When Cs$_2$BaNb$_2$O$_7$ (cesium barium niobium oxide) [Fmm2] is calculated with DFT (r2SCAN), the electron mass in the lightest direction is 0.54 mₑ, the electrons' distance to the next band at their edge is 0.05 eV, the electrons' least distance to the next band, among the states near their edge is 0.02 eV, the distance from the electrons' edge to the other spin's is 0.00 eV, the hole mass in the lightest direction is 2.20 mₑ and the holes' distance to the next band at their edge is 0.03 eV.
We ran DFT (r2SCAN) on ZnDyAsO [P4/nmm] and found that its electron mass in the lightest direction is 0.41 mₑ, its electron mass in the heaviest direction is 1.04 mₑ, its electrons' distance to the next band at their edge is 0.06 eV, its electrons' least distance to the next band, among the states near their edge is 0.05 eV, its distance from the electrons' edge to the other spin's is 0.00 eV and its hole mass in the lightest direction is 0.28 mₑ.
We ran a calculation of effective masses (r2SCAN on HSE06's structure, without spin-orbit coupling) on TiGeO$_4$ [Cmmm] and found that its electron mass in the lightest direction is 0.49 mₑ, its electron mass in the heaviest direction is 0.98 mₑ, its density-of-states mass of the electrons is 0.69 mₑ, its electrons' distance to the next band at their edge is 1.54 eV, its electrons' least distance to the next band, among the states near their edge is 1.39 eV and its distance from the electrons' edge to the other spin's is 0.00 eV.
When Zn$_2$PN$_3$ [Cmc2$_1$] is calculated with DFT (r2SCAN), the electron mass in the lightest direction is 0.31 mₑ, the electron mass in the heaviest direction is 0.38 mₑ, the electrons' distance to the next band at their edge is 2.01 eV, the electrons' least distance to the next band, among the states near their edge is 1.92 eV, the distance from the electrons' edge to the other spin's is 0.00 eV and the hole mass in the lightest direction is 0.65 mₑ.